Simulation summary

LAK run on Al₉Ni₂Pt₃Ti (No. 146) (remark: doubtful: it includes the strain energy of another functional's geometry) finished: energy relative to the composition-weighted average of PtNiAl₃ and PtTiAl₃ in their P3m1 forms = 68.70 meV atom⁻¹